Simulation summary

formula & system & functional & remark & impurity segregation energy with respect to a substitutional lattice site in bulk IrAl (negative if bound) [eV] \\
\hline
W substituting for Al at the Σ3 (111)[1-10] symmetric tilt grain boundary in CsCl-type IrAl & substituting on the most open Al site, one solute atom per 0.62 nm² & r2SCAN & not checked against measurements & -2.98 \\